nickel monoaluminide [No. 221], dissolved Ca, chemical potentials bounded by the elemental phases or spontaneous vacancy formation, competing compounds not considered / optB86b-vdW on r2SCAN geometries (remark: the same calculation in r2SCAN missed its lab check; may not be converged with the cell's size; this route is in doubt) / activation energy for Ni-vacancy-mediated diffusion at equilibrium under Ni-rich conditions, referenced to the most stable site: 6.05 eV / equilibrium activation energy Q for diffusion via Ni vacancies in the Al-rich limit, measured from its lowest-energy site: 2.86 eV
Ni2Si [Pnma], dissolved Fe, rich limits set by the pure elements or spontaneous vacancies, ignoring other compounds / r2SCAN (remark: this method missed its lab check) / activation energy for Ni-vacancy-mediated diffusion at equilibrium under Ni-rich conditions, referenced to the most stable site: 3.05 eV / equilibrium activation energy Q for diffusion via Ni vacancies in the Si-rich limit, measured from its lowest-energy site: 1.62 eV